{"compound": "Ruddlesden-Popper SrLa2Al2O7", "space_group": "I4/mmm", "method": "DFT-r2SCAN", "crystal density [g/cm3]": 6.09, "energy relative to competing phases [meV atom⁻¹]": 8, "E_coh per atom [eV atom⁻¹]": 6.57}
{"compound": "HfTaB2", "space_group": "Amm2", "method": "DFT-r2SCAN", "crystal density [g/cm3]": 13.18, "energy relative to competing phases [meV atom⁻¹]": 10, "E_coh per atom [eV atom⁻¹]": 7.51, "total density of states (TDOS) at E_F [per eV per atom]": 0.30}